Compound; Case; Method; Remark; Result
α-cristobalite SiO2(101) with 4.9 F per nm²; "band of the Si-F stretch of F bonded to Si (mixed with the motion of the slab's own bonds; 8 modes per cell), 1.6 nm² cell"; r2SCAN+rVV10; -; "mean bond length ⟨r⟩ of the stretching bonds 1.571 angstrom; bond-parallel Cartesian force constant k∥ between the two bonded atoms 33.5 eV/Å²"
bare Ru(0001); band of the antisymmetric C-H stretch of CH3 bonded to Si (2 modes per cell) at the reacting site before the step Cl* + SiMe3* → SiMe3Cl (earlier: SiMe3Cl dissociates at its bond to Cl), 1.0 nm² cell; rev-vdW-DF2; -; mean bond length ⟨r⟩ of the stretching bonds 1.102 angstrom
Si(111) surface with all other sites capped by H; band of the Si-H stretch of SiH bonded to three Si (3 modes per cell) at the reacting site after the step SiH2Cl2(g) → SiHCl2* + H* (at two neighbouring top atoms (bare Si and bare Si)), slab model with a cell area of 1.2 nm²; r2SCAN+rVV10; the product may have lower forms; "mean bond length ⟨r⟩ of the stretching bonds 1.491 angstrom; bond-parallel Cartesian force constant k∥ between the two bonded atoms 16.2 eV/Å²"
bare (0001) surface of α-Al₂O₃; "band of the antisymmetric N-C stretch of CH3 bonded to N (mixed with the skeletal bend at Al bonded to N and three O; one mode per cell) at the reacting site after the step SiMe3(NMe2) → SiMe3* + NMe2*, slab model with a cell area of 1.4 nm²"; r2SCAN+rVV10; the product may have lower forms; "mean bond length ⟨r⟩ of the stretching bonds 1.445 angstrom; bond-parallel Cartesian force constant k∥ between the two bonded atoms 20.7 eV/Å²; portion of the band attributable to the stated motion 63 %"